First-principles data

SbSBr (Pnma), +2.4% biaxial (100) strain at constant perpendicular cell length | PBE+D3(BJ) | average nearest-neighbor distance: 2.657 angstrom | distance from antimony to the closest atom in its first coordination shell: 2.507 angstrom | maximum first-shell bond length around antimony: 2.955 angstrom
YHF₂ (P4/mmm) | PBE (remark: doubtful) | lowest optical phonon frequency at Γ (imaginary shown as negative): 86.38 cm^-1
CuAlSiO₄ (I2₁2₁2₁), at p = 3 GPa | PBEsol | volume per atom: 10.6 A^3/atom
rutile MoO₂ | PBE | density of states within about 0.2 eV of the Fermi energy: 0.365 states/eV per atom | spin polarization P close to the Fermi level: 49.81 % | largest single-site spin moment (m_max): 1.714 μB
PbSnS₂ (R3̄m), keeping the PbSnSe₂ lattice | PBEsol (remark: without LO-TO splitting) | highest-frequency Γ mode without LO–TO splitting: 203 cm^-1
ZrHfSi₂ (P2₁/m) | PET-MAD-S 1.6 (machine-learned potential) | VRH shear modulus G: 90.34 GPa | isotropic Young's modulus in the Voigt–Reuss–Hill (VRH) scheme: 221.5 GPa
Pb₂BiTaO₆ (I4/m) | LDA | formation enthalpy: -2.02 eV/atom
Cs2CdPbBr6 (Fm-3m), -2% biaxial strain in the (001) plane | PBE | electron effective mass m*: 0.26 m0
Al₃SbAs₂ (P3m1), (0001) plane strained biaxially by -3% | LDA | electron effective mass m*: 0.32 m0
Hf₃V₂Se₈Te₂ (P3m1) | PBE (remark: doubtful: it includes the strain energy of another functional's geometry) | formation enthalpy: -0.93 eV/atom
TaMoTe₄ (P6̄m2), (0001) plane strained biaxially by -1.2% | rev-vdW-DF2 | length of lattice vector a: 3.562 angstrom | c-axis length: 14.01 angstrom | density: 8.492 g/cm3 | average nearest-neighbor distance: 2.761 angstrom | distance from tantalum to the closest atom in its first coordination shell: 2.785 angstrom | maximum first-shell bond length around tantalum: 2.785 angstrom
MnNi₂Si (P4/mmm) | PBEsol | spin polarization P close to the Fermi level: -31.05 % | largest single-site spin moment (m_max): 3.439 μB | energy relative to the ordered Fm3̄m structure: 108.8 meV per atom
TiSiGeNbO₈ (I4̄m2) | revTPSS | magnetic moment per atom: 0.08 μ_B/atom
In3Ga (Cmmm), -3% biaxial strain in the (100) plane | PET-OMat-S (machine-learned potential) | energy difference ΔE with respect to the unstrained lattice: 5.048 meV per atom | mean in-plane normal stress in the tension-positive convention: -0.979 GPa
PbSn3O4H6 (Fm-3m), at 12 GPa | LDA | volume per atom: 9.7 A^3/atom
Pd₃Sn (P6̄m2) | revTPSS | calculated band gap: 0.00 eV